Tl/SiGe(110) contact
functional: r2SCAN meta-GGA
interface energy: 0.849 J/m²

ZnSe1−xTex (x = 0.6875)/ZnxCd1−xSe (x = 0.5), coherently strained to (001)-oriented InP
functional: HSE06 + spin-orbit coupling
electron barrier from the first layer into the second: -0.852 eV
hole barrier from the first layer into the second: 0.748 eV
theoretical first layer's gap: 1.85 eV
theoretical second layer's gap: 1.75 eV

La3ThAs4 (space group Cmmm)
functional: r2SCAN meta-GGA
bulk modulus: 78 GPa

Ag(100)/MgMoN2(10-12) interface, fit 2
functional: r2SCAN+rVV10
remark: this method failed a lab check: work of separation
work of separation: 1.51 J/m²

RbBr(110)/Ge(110) interface, fit 2
functional: r2SCAN+rVV10 with HSE06 band edges
valence offset (film less substrate): -3.70 eV
conduction offset (film less substrate): 0.986 eV

YSi/GaAs(001) contact
functional: r2SCAN meta-GGA
interface energy: -0.959 J/m²

CdW electrode on a-HfSiO4
functional: r2SCAN meta-GGA
remark: a learned potential made the glass; this method failed a lab check: effective work function on HfO₂
effective work function: 3.98 eV

Immm LiC(101) on R3m BaTiO3(11-20)
functional: r2SCAN+rVV10
work of separation: 1.05 J/m²
shortest distance across: 1.86 Å
interface dipole: -0.696 eV

K3P(10-10)/CuInS2(103) interface
functional: r2SCAN+rVV10
work of separation: 1.18 J/m²
shortest distance across: 2.18 Å
interface dipole: -2.95 eV

ScSi(010)/InSb(110) interface
functional: r2SCAN+rVV10 with HSE06 band edges
remark: this method failed a lab check: a barrier's change between two metals on one substrate
electron barrier: 0.00765 eV
hole barrier: 0.0811 eV

In2Ge2O7(010)/Y2Si2O7(010) interface, fit 2
functional: r2SCAN+rVV10
work of separation: 2.95 J/m²
shortest distance across: 2.15 Å
interface dipole: 1.53 eV

LiZn(100)/SiSe2(010) interface
functional: r2SCAN+rVV10 with HSE06 band edges
remark: this method failed a lab check: a barrier's change between two metals on one substrate
electron barrier: 0.299 eV
hole barrier: 2.36 eV

Mg on InP(110)
functional: r2SCAN with HSE06 band edges
remark: this method failed a lab check: a barrier's change between two contacts on one III–V crystal; this method failed a lab check: a barrier's change between two nitrides or other such compounds on Si or Ge
electron barrier: 0.0296 eV
hole barrier: 1.31 eV

Cr(110) deposited on ilmenite-structured ZnTiO3(0001)
functional: r2SCAN+rVV10 with HSE06 band edges
electron barrier: 1.02 eV

LaSb(100)/BaSiF6(11-20) interface
functional: r2SCAN+rVV10
remark: this method failed a lab check: work of separation
work of separation: 0.393 J/m²

interface between a-B0.5Hf0.5O1.27N0.32 and GaN
functional: r2SCAN with hybrid band edges
remark: a learned potential made the glass
hole barrier: 0.448 eV

2L-GePSe
functional: r2SCAN+rVV10
normal stiffness: 42.4 GPa/nm
shear stiffness: 19.6 GPa/nm
gap between the layers' outermost nuclei: 2.58 Å

HfCuSi2 (space group P4/nmm), (112) surface
functional: r2SCAN meta-GGA
work function: 4.47 eV

Mg3Ru electrode on a-ZrO2
functional: r2SCAN with HSE06 band edges
remark: a learned potential made the glass; doubtful
hole barrier: 4.38 eV

Ni2HfSb (space group P63/mmc)
functional: r2SCAN meta-GGA
formation energy: -0.54 eV per atom

Fm-3m Co2MnSi(111) on R-3m Bi2GeTe4(0001)
functional: r2SCAN+rVV10
shortest distance across: 2.46 Å
interface dipole: -1.07 eV

Fm-3m PbS(110) on Cmcm InVO4(001)
functional: r2SCAN+rVV10
work of separation: 1.03 J/m²
shortest distance across: 2.32 Å
interface dipole: -0.0427 eV

LuMg(110)/Sr3GeO(100) interface
functional: r2SCAN+rVV10
remark: this method failed a lab check: work of separation
work of separation: 0.933 J/m²

Cu2CdSiTe4(110)/BAs(110) interface
functional: r2SCAN+rVV10 with HSE06 band edges
valence offset (film less substrate): 0.0888 eV
conduction offset (film less substrate): -0.526 eV

ScAs(100)/PdCoO2(01-12) interface
functional: r2SCAN+rVV10
work of separation: 1.30 J/m²
shortest distance across: 2.15 Å
contact potential: -0.669 eV

Sc6SeO12 (space group R-3, rhombohedral)
functional: DD-RSH-CAM with spin-orbit coupling
theoretical excess of the least direct gap over the band gap by DD-RSH-CAM: 0.00 eV

AlW electrode on a-Al2O3
functional: r2SCAN with HSE06 band edges
remark: a learned potential made the glass; doubtful
hole barrier: 4.64 eV

AlSb(110)/CaTiO3(100) interface
functional: r2SCAN+rVV10 with HSE06 band edges
valence offset (film less substrate): 2.98 eV
conduction offset (film less substrate): 0.605 eV

La3MgBi5 (space group P6_3/mcm, hexagonal)
functional: r2SCAN+rVV10
net magnetic moment: 0.00 μB per atom

Hg3S2Cl2(100)/Si(100) interface
functional: r2SCAN+rVV10 with HSE06 band edges
valence offset (film less substrate): -0.867 eV
conduction offset (film less substrate): 1.09 eV

TiSe2(0001)/InNbO4(110) interface
functional: r2SCAN+rVV10
shortest distance across: 2.95 Å
interface dipole: -0.365 eV

LaCuOS(001)/ZnTe(100) interface
functional: r2SCAN+rVV10
work of separation: 1.00 J/m²
shortest distance across: 2.31 Å
interface dipole: -0.373 eV